First-principles data

trigonal Nb1 S2 Se2 Sn1 [P-3m1], (0001) in-plane biaxial strain of +1% / v2-sregTM / density of states within about 0.2 eV of the Fermi energy 0.385 states/eV per atom
Pb2HfTiO6 [P4/mmm] / mBJ (remark: doubtful) / average electron effective mass 0.99 m0